| Compound | Case | Method | Remark | Electron-impact ionization rate coefficient (Maxwellian electrons, kT = 2 eV) [m³/s] | Electron-impact ionization rate coefficient (Maxwellian electrons, kT = 3 eV) [m³/s] | Electron-impact ionization rate coefficient (Maxwellian electrons, kT = 5 eV) [m³/s] | Electron-impact ionization rate coefficient (Maxwellian electrons, kT = 10 eV) [m³/s] |
|---|---|---|---|---|---|---|---|
| gaseous GeMe3(NiPr2) | name: (diisopropylamino)trimethylgermane | binary-encounter-Bethe (BEB) theory on Hartree-Fock orbitals with an ωB97M-V threshold | not checked against measurements | 8.5e-16 | 5.9e-15 | 3.7e-14 | 2e-13 |
| gaseous SbH2I | name: dihydridoiodoantimony | binary-encounter-Bethe (BEB) theory on G0W0 levels//ωB97X-D3(BJ) | not checked against measurements | 6.8e-16 | 4.7e-15 | 2.6e-14 | 1.1e-13 |